{"compound": "LiYSi(10-14)", "space_group": "No. 194", "method": "GGA-PBEsol", "vacuum work function [eV]": 3.2}
{"compound": "NaNi2AlO6", "space_group": "No. 12", "method": "r²SCAN", "volume [Å3/atom]": 11}
{"compound": "PrCuIn", "space_group": "P-62m", "method": "r²SCAN", "heat of formation [eV per atom]": -0.5}
{"compound": "Th3P4-type Th3Sb4(100)", "method": "r²SCAN", "surface energy per unit area [J m-2]": 0.9}
{"compound": "DyNi4In", "space_group": "F-43m", "method": "r²SCAN", "intermediate principal plasma energy normalized to the largest": 1, "flat-surface solar absorptance [%]": 39, "luminous transmittance in daylight (10 nm film) [%]": 33, "−ε_1/ε_2 at 633 nm": 0.51, "reflectance at 633 nm [%]": 58, "difference in %R between polarizations (λ = 633 nm) [points]": 0}
{"compound": "W3C(0001)", "space_group": "No. 167", "method": "r²SCAN", "vacuum work function [eV]": 5.2}
{"compound": "Be2PH", "space_group": "P21/m", "system": "element: P", "method": "r2SCAN-L", "average ³¹P isotropic shielding [ppm]": 800, "site-to-site variation in ³¹P NMR shielding [ppm]": 0}
{"compound": "BAsO3", "space_group": "R3c", "method": "r²SCAN", "static relative permittivity": 8}
{"compound": "LaOSe", "space_group": "No. 64", "method": "r²SCAN", "magnetization M [μ_B/atom]": 0.0}
{"compound": "CuCdBeAlTe4", "space_group": "No. 82", "method": "r2SCAN+rVV10", "heat of formation [eV per atom]": -0.4}
{"compound": "ordered Ta1.5Nb1.5VIr4Ge4(013)", "space_group": "No. 25", "method": "r²SCAN", "remark": "may be polar", "surface energy per unit area [J m-2]": 2.2}
{"compound": "Li8Cu16GaSi7", "space_group": "No. 225", "method": "r2SCAN, from the optical spectrum", "ω_p,intra [eV]": 6.95}